First-principles data

Task: estimate the r²SCAN result for Sr2Pd4In3Ge (P-4m2, #115).
Answer: interband ε2 (3 eV) 4.9 and interband ε2 (5 eV) 5.1

Task: estimate the r2SCAN shifted to the HSE06 gap+SOC result for CaYbI4 (P2/m, #10).
Answer: refractive index at 589 nm (perpendicular to the ab plane) 1.92, refractive index at 589 nm (along a) 2.06 and refractive index at 589 nm (along b) 2.06

Task: estimate the HSE06 result for NaMgIrO4 (Imma, #74).
Answer: sizes of the largest moments within atomic spheres (Ir) 0.88 μB and sizes of the largest moments within atomic spheres (O) 0.26 μB

Task: estimate the r2SCAN+U result for Y2TiVO6 (P2_1/c, #14).
Answer: largest spin moment within a sphere 2.09 μB, mean spin splitting in the top 1 eV of filled states 0.021 eV, mean spin splitting in the bottom 1 eV of empty states 0.023 eV and best other order less best altermagnet 0.0 meV per magnetic atom

Q: What does r²SCAN give for Y4ZnIn3 (P4/mmm, #123) (remark: metallic, and in good metals electrons carry most of the heat)?
A: The bulk over shear modulus is 1.83, the longitudinal sound speed is 4.20 km/s, the transverse sound speed is 2.36 km/s, the mean sound speed is 2.63 km/s, the Debye temperature is 266 K and the minimum lattice thermal conductivity is 0.57 W/(m K).

Task: estimate the r2SCAN+U result for KNiFeF6 (P312, #149).
Answer: energy above hull 20 meV/atom and density 3.23 g/cm³

Task: estimate the r2SCAN+rVV10 result for Ba2HfSe4 (P2_1/m, #11).
Answer: mean electron mass 0.72 m_e

Q: What does HSE06 give for Zn2(BO3)Cl (R-3c, #167)?
A: The calculated band gap is 5.43 eV.

Q: What does HSE06 give for Ag3SiF7 (Cm, #8)?
A: The calculated least direct gap is 3.38 eV and the calculated band gap with spin-orbit coupling is 2.98 eV.

Task: estimate the r²SCAN result for MgPd14Cu (Amm2, #38).
Answer: energy of formation -0.12 eV/atom

Task: estimate the r2SCAN+rVV10 result for Pb4HgBr8 (C2/m, #12).
Answer: volume 36.6 Å³/atom

Q: What does HSE06 give for Li2AgBi (F-43m, #216)?
A: The calculated band gap with spin-orbit coupling is 0.00 eV.

Task: estimate the r²SCAN result for beta-pyrochlore RbOs2O6.
Answer: wavelength (dip in reflectance) 520 nm and reflectance (dip in reflectance) 12 %

Task: estimate the r²SCAN result for Sr3Al2Ge3 (Cmcm).
Answer: reflectance (450 nm) 51 %, reflectance (550 nm) 47 %, reflectance (633 nm) 43 % and reflectance (650 nm) 43 %

Task: estimate the r²SCAN result for MgRuSi (Pnma, #62).
Answer: calculated band gap 0.00 eV

Q: What does r²SCAN give for Mg2In (P-62m, #189)?
A: The bulk modulus is 46 GPa.

Q: What does r2SCAN+rVV10 give for CsPdSe (C2/m, #12)?
A: The mean Bader charge (Cs) is 0.76 e, the mean Bader charge (Pd) is -0.08 e and the mean Bader charge (Se) is -0.68 e.

Task: estimate the r2SCAN+rVV10 result for NaSr2InI6 (R3).
Answer: quadrupole coupling size (In) 19.9 MHz and highest NQR line (In) 3.32 MHz

Q: What does r2SCAN+U+rVV10 give for TlCrBr3 (Pm-3m, #221)?
A: The unscreened plasma energy of free electrons is 2.44 eV, the lowest plasmon is 1.43 eV, the width of clear window above plasmon is 2.49 eV, the sunlight absorbed by an opaque piece is 76 %, the daylight through a 10 nm film is 96 % and the mean interband ε2 from 800 to 2500 nm is 3.7.

Q: What does r²SCAN give for FeZn6 (Fm-3m, #225)?
A: The log moment slope with log volume is 1.47 and the hydrostatic bulk modulus is 94.6 GPa.

Q: What does r²SCAN give for TaMo3 (Imma, #74)?
A: The elastic constant (C44) is 154 GPa, the elastic constant (C55) is 99.1 GPa and the elastic constant (C66) is 98.6 GPa.

Task: estimate the r2SCAN+U result for MgGaCrO4 (P4_122, #91).
Answer: energy of formation -2.54 eV/atom

Task: estimate the r²SCAN result for MgCoSn4 (I4/mcm, #140).
Answer: log moment slope with log volume 1.36 and hydrostatic bulk modulus 63.9 GPa

Task: estimate the r²SCAN result for La2B2C3 (C2/m, #12).
Answer: energy of formation -0.41 eV/atom

Q: What does r2SCAN+rVV10 give for NaInBr4 (P212121)?
A: The mean Bader basin volume (Na) is 10.4 Å³, the mean Bader basin volume (In) is 18.1 Å³ and the mean Bader basin volume (Br) is 39.4 Å³.

Q: What does r2SCAN+rVV10 shifted to the HSE06 gap give for LiY(BH4)4 (P-42m, #111)?
A: The refractive index at 589 nm (across c) is 1.65 and the refractive index at 589 nm (along c) is 1.61.

Q: What does r²SCAN give for YAgF4 (P4/mmm)?
A: The mean electron mass is 0.58 m_e.

Task: estimate the r²SCAN result for Ti2VFe (P4/mmm, #123).
Answer: net moment 0.00 μB/atom

Task: estimate the r²SCAN result for KBi3O4I2 (Amm2, #38).
Answer: mean Bader charge (K) 0.83 e, mean Bader charge (Bi) 1.83 e, mean Bader charge (O) -1.24 e and mean Bader charge (I) -0.68 e

Task: estimate the r²SCAN result for TlRe6Se8Cl3 (P-1).
Answer: r2SCAN gap without the coupling 1.70 eV

Q: What does r²SCAN give for Sc5Mg2Fe2 (Cmce, #64)?
A: The net moment is 0.17 μB/atom.

Task: estimate the r²SCAN result for TiNbC (R-3m, #166).
Answer: density 6.17 g/cm³